First-principles data

Calculations on gaseous TiBrI3 with ωB97X-D3(BJ) yield an electric dipole moment of 0.37 D.